rVV10 run on monoclinic In2GaScAl2N6 (Cm, monoclinic) (remark: doubtful: it includes the strain energy of another functional's geometry) finished: alloy formation enthalpy from the P31m parent compounds In2GaAl3N6 and In2GaSc3N6 = -9.395 meV atom⁻¹